Simulation summary

According to r2SCAN, lithium fluoride (Fm-3m) (under uniaxial tension along [100], all other stress components relaxed) (remark: past the first instability in r2SCAN) has a frequency of the softest non-translational phonon mode in a small supercell under 10% tensile strain (negative values denote imaginary modes) of -3.22 THz and a frequency of the softest non-translational phonon mode in a small supercell under 15% tensile strain (negative values denote imaginary modes) of -4.94 THz.